Simulation summary

Rb₁₂O₅F₂ in C2/m by r2SCAN+rVV10 → enthalpy of formation -1.4 eV/atom
Na₂HgSI₂ in Cmcm by r2SCAN+rVV10 → enthalpy of formation -1.0 eV/atom
Ho₃Co₂Zn₄ in C2/m by r²SCAN → enthalpy of formation -0.3 eV/atom
Nb₁₂PtZn₃ in Pmmm by r²SCAN → enthalpy of formation -0.1 eV/atom
Ba₂UBe₂As₄ in C2/m by r²SCAN → enthalpy of formation -1.0 eV/atom
Sr₂Ge in Fm3̄m by r²SCAN → enthalpy of formation -0.6 eV/atom
ZrRh₂Zn in P4/mmm by r²SCAN → enthalpy of formation -0.8 eV/atom
P in P3̄m1 by r2SCAN+rVV10 → enthalpy of formation 0.0 eV/atom [lab value: P (red, triclinic): formation enthalpy = -0.182 eV/atom (298 K)]
Ca₂Rh₂Al in C2/c by r²SCAN → enthalpy of formation -0.7 eV/atom
SrPd₄Pt₂ in I4/mmm by r²SCAN → enthalpy of formation -0.4 eV/atom
AgCuOsCl₆ in P3̄1c by r²SCAN → enthalpy of formation -0.6 eV/atom
Cu₆NbO₈ in F222 by r2SCAN+U → enthalpy of formation -1.2 eV/atom